DFT results

Task: estimate the DFT (r2SCAN) result for Be on Si's site next to Cl on C's site in 4H-SiC [P63mc] (on the hexagonal site of C and the quasi-cubic site of Si, net spin 0 μB at charge +1 and 1 μB at charge 0, in a metastable form at charge +1) (remark: depends on the cell's size; such values missed their lab check).
Answer: 0 K emission peak width (FWHM) for capture of a VBM hole by the 0 charge state 0.47 eV